DFT results

Within r2SCAN meta-GGA, Eu2Tl3In (P3m1) is found to have a first-neighbor distance r(Tl–In) of 3.00 Å, a minimum Tl–Tl interatomic distance of 3.03 Å and a first-neighbor distance r(Eu–Tl) of 3.31 Å.